According to RPBE, Nb$_{3}$W$_{5}$ (No. 160) (slab: large) (remark: −1.92 eV on another face) has a RPBE ΔE$_{ads}$(*N) of -1.66 eV.
At the r2SCAN level, the (100) surface of Zn$_{15}$SnGe$_{16}$As$_{8}$P$_{24}$ (No. 1) (remark: may be polar) shows a surface energy σ of 0.9 J m⁻².
At the the study of doping limits (r2SCAN+rVV10, against HSE06's band edges) level, Ga$_{5}$As$_{3}$Te$_{3}$ (No. 25) shows an n-type Fermi-level pinning position below the conduction band edge of 0.15 eV, a p-type pinning level E$_{pin}$ − E$_{VBM}$ of -0.79 eV and a max(n-type doping limit below CBM, p-type doping limit above VBM) of 0.15 eV.
At the r2SCAN+rVV10, from the elastic constants level, Zr$_{3}$TiN$_{4}$ (No. 166) shows a compressional wave speed in the polycrystal of 8.46 km/s, a v$_{t}$ (polycrystal) of 4.92 km/s and an elastic Debye temperature of 719 K.
According to r2SCAN, the (11-24) surface of GdZnGa (P63/mmc) has a surface energy σ of 1.3 J m⁻².
At the r2SCAN level, MgPd$_{4}$Ag (No. 65) shows a net magnetization of 0.0 Bohr magnetons per atom.
At the r2SCAN level, the (10-10) surface of niccolite (nickel arsenide) (non-spin-polarized) shows a surface energy σ of 0.9 J m⁻².
At the r2SCAN level, the (010) surface of Nd$_{2}$MnRhO$_{6}$ (No. 14) (remark: about 0.4 eV less on a face of like energy; 4f levels left out) shows a χ (semilocal DFT) of 4.61 eV and an ionization potential (semilocal DFT) of 5.06 eV.